[PBEsol] Si: the Si(001) surface with 2 N and 2 H added, structure 6a4e05: energy change from the start = -0.49 eV